Computed values

1. AgKCsSb (P2$_{1}$/m, #11), neutral Sb vacancy defect (Vac$_{\mathrm{Sb}}$), 32-atom supercell, referenced to the pure elements: r²SCAN+rVV10 (remark: doubtful) ΔE$_{f}$ 3.2 eV
2. FeLaSi$_{2}$(100) slab (Cmcm, #63), thickness t = 10.3 Å: DFT-PBEsol average DOS within approximately ±0.2 eV of the Fermi level 0.717 states/eV per atom, degree of spin polarisation around E$_{F}$ -50.38 %, maximum spin magnetic moment on a single atom 1.107 μ_B
3. Bi$_{2}$MgO$_{4}$(010) slab (C2/m, #12), thickness t = 8.4 Å: DFT-r2SCAN VBM depth below vacuum 5.4 eV
4. Mn2CuAs2O8 (P-1), (001) surface, 6.2 Å film: DFT-HSE06 (remark: doubtful: it includes the strain energy of another functional's geometry) surface energy 0.3 J/m^2
5. Fe6SiGe2 (P-62m), (10-10) surface, 5.6 Å film: PBEsol+SOC magnetization M 1.4 μB per atom
6. Ti3Ta2Nb2N7 (Cm): DFT-r2SCAN a 7.561 Å, cell length b 2.926 Å, lattice parameter c 13.13 Å
7. V$_{5}$S$_{8}$ (C2/m, #12), substitutional Au on the vanadium site (Au$_{\mathrm{V}}$) (site 1 of 3), sublattice concentration 1/10: HSEsol average DOS within approximately ±0.4 eV of the Fermi level 0.134 states/eV per atom, degree of spin polarisation around E$_{F}$ -0.65 %, M$_{tot}$ per cell 8.412 μ_B, maximum spin magnetic moment on a single atom 1.841 μ_B
8. AcCsCl$_{4}$ (Fd-3m, #227): PET-MAD-S 1.6 (machine-learned potential) Poisson's ratio from the Hill-averaged bulk and shear moduli 0.373, longitudinal wave speed c$_{L}$ in a polycrystal 2.988 km s⁻¹, v$_{t}$ (polycrystal) 1.345 km s⁻¹, θ$_{D}$ from the mean sound velocity 138.8 K
9. ZnFrI$_{3}$(010) slab (Cmc2$_{1}$, #36), thickness t = 14.7 Å: DFT-PBEsol calculated band-gap energy 3.0 eV
10. Ga$_{6}$Ta$_{10}$C (P-31m, #162), substitutional Ge on the Ga site (Ge$_{\mathrm{Ga}}$), sublattice concentration 1/12: DFT-HSE06 substitutional energy -0.5 eV
11. MgLaZn2In (I-4m2): DFT-r2SCAN a 4.429 Å, lattice parameter c 11.46 Å
12. SrMg5Sn2O (Cm): DFT-PBEsol density 4.023 g/cc, mean NN distance 2.415 Å, a 11.46 Å, cell length b 6.400 Å, lattice parameter c 5.209 Å, conventional unit-cell parameter β 91.83 deg
13. Sn$_{2}$PdPt$_{3}$La$_{2}$(11-20) slab (P3m1, #156), thickness t = 4.6 Å: AM05 average DOS within approximately ±0.2 eV of the Fermi level 0.592 states/eV per atom
14. sillimanite (Al$_{2}$SiO$_{5}$) (Pnma, #62), substitutional Fe on the Al site (Fe$_{\mathrm{Al}}$) (6-fold site), sublattice concentration 1/8: PBEsol+DMFT max. long-lived d moment (PM state) 4.717 μ_B, maximum instantaneous local moment of a d shell 4.743 μ_B
15. Ni$_{3}$PdGeSi$_{3}$ (R3, #146), substitutional Au on the Pd site (Au$_{\mathrm{Pd}}$), sublattice concentration 1/4: DFT-r2SCAN average DOS within approximately ±0.4 eV of the Fermi level 0.392 states/eV per atom
16. CdSnWO6 (P42nm), neutral Cd vacancy, 36-atom cell, from the pure elements: optPBE-vdW (remark: doubtful: the cell isn't fully relaxed) ΔE$_{f}$ 5.1 eV
17. Ga$_{4}$In$_{2}$SeS$_{5}$ (Cm, #8): r²SCAN+D3(BJ) V/N 24 Å³ per atom
18. Zn$_{4}$Sc$_{5}$Mg (P4/mmm, #123), substitutional Ta on the Sc site (Ta$_{\mathrm{Sc}}$) (site 3 of 3), sublattice concentration 1/20: SevenNet-l3i5 (machine-learned potential) substitutional energy 1.4 eV
19. AlGa$_{2}$In$_{3}$Sb$_{6}$ (P-4m2, #115), substitutional B on the Ga site (B$_{\mathrm{Ga}}$), sublattice concentration 1/4: DFT-HSE06 calculated largest energy gap near the Fermi level 0.467 eV, calculated E$_{gap}$ (HOMO-LUMO) 0.467 eV
20. PtS (P4$_{2}$/m, #84), substitutional Ca on the Pt site (Ca$_{\mathrm{Pt}}$) (site 3 of 3), 6.25% Ca doping: DFT-HSE06 a 6.485 Å, lattice parameter c 6.683 Å, avg. dopant–NN distance (4 neighbors) 2.643 Å, volume change per atom 2.978 %
21. NiPtCo$_{2}$ (P4/mmm, #123), neutral Co vacancy defect (Vac$_{\mathrm{Co}}$), 32-atom supercell, referenced to the pure elements: MACE-MPA-0 (machine-learned potential) ΔE$_{f}$ 1.3 eV
22. AlPd$_{8}$Fe$_{2}$(100) slab (C2/m, #12), thickness t = 6.6 Å: GAM magnetization M 0.8 μB per atom
23. W$_{2}$Zr$_{3}$ (Fmmm, #69): PET-MAD-S 1.6 (machine-learned potential) V/N 20 Å³ per atom
24. InCuPd$_{2}$(100) slab (I4/mmm, #139), thickness t = 6.1 Å: vdW-DF3-opt1 (remark: doubtful: it includes the strain energy of another functional's geometry) surface energy 1.6 J/m^2